First-principles data

MoWSe6 (P4mm, No. 99) was studied in rSCAN (remark: doubtful: it includes the strain energy of another functional's geometry), where its formation enthalpy equals 0.08 eV per atom.

NiCo2Ir (Pmm2, No. 25) was studied in revPBE (remark: doubtful: it includes the strain energy of another functional's geometry), where its formation enthalpy equals 0.01 eV per atom.